Computed values

formula, space group, case, functional, remark, formation enthalpy [eV per atom], experiment
tetragonal FePt2Ni, P4/mmm, -, r²SCAN, doubtful: it includes the strain energy of another functional's geometry, -0.30, -
Pb7Si3, R3m, -, GGA-PBEsol, -, 0.42, -
hexagonal SbNbBi2F2, P-6m2, -, PBE+D3(BJ), -, -0.72, -
orthorhombic HfTa3Si4, Pmm2, -, GGA-PBEsol, -, -0.36, -
rhombohedral MgGeSSe, R3m, -, rSCAN, doubtful: it includes the strain energy of another functional's geometry, -0.80, -
rhombohedral AlCu, R-3m, -, revTPSS, doubtful: it includes the strain energy of another functional's geometry, -0.10, "AlCu (C2/m): formation enthalpy = -9.5 kcal/mol, or -0.206 eV/atom (298 K)"
Ga7P4As3, R3, -, r²SCAN, doubtful: it includes the strain energy of another functional's geometry, -0.48, -
cubic TaRu2, Fd-3m, -, r²SCAN, doubtful: it includes the strain energy of another functional's geometry, -0.06, -
cubic Mo3NbN4, Pm-3m, -, SevenNet-l3i5 (machine-learned potential), -, -0.31, -
orthorhombic MnSiN2, Pna21, in the ferromagnetic phase, vdW-DF-cx, doubtful: it includes the strain energy of another functional's geometry, -0.84, -
tetragonal Ba3In2O6, I4/mmm, -, AM05, doubtful: it includes the strain energy of another functional's geometry, -2.25, -
trigonal ZrTa5C6, P-3m1, -, GGA-PBEsol, -, -0.73, -
monoclinic NaHZr2O5, Cm, -, SCAN, doubtful: it includes the strain energy of another functional's geometry, -2.92, -
HfO2, P42/nmc, -, rVV10, -, -3.74, HfO2 (phase not stated): formation enthalpy = -271.1 kcal/mol (298 K)
SrSc2NbO6, R32, -, DFT-LDA, -, -3.23, -
TiGe, R-3m, -, DFT-LDA, doubtful: it includes the strain energy of another functional's geometry, 0.29, -
Na3NbO8, I-42m, -, GGA-PBE, -, -1.35, -
Au3Cu5Sn8, Pm, -, GGA-PBEsol, -, -0.13, -
hexagonal YCo4B, P6/mmm, -, PET-OMat-S (machine-learned potential), -, -0.29, -
rhombohedral TiSiCSn, R3m, -, SevenNet-0 (machine-learned potential), doubtful: it includes the strain energy of another functional's geometry, 0.28, -
orthorhombic Li3Ag3Sn2, Pmm2, -, PBEsol+D3(BJ), doubtful: it includes the strain energy of another functional's geometry, -0.29, -
tetragonal NaLaHf2O6, I-42m, -, SevenNet-l3i5+D3(BJ) (machine-learned potential), -, -3.34, -
Zn5SSe2Te2, R3m, -, PET-MAD-S 1.6 (machine-learned potential), -, -0.75, -
trigonal WSnTe4, P3m1, -, rVV10, -, 0.16, -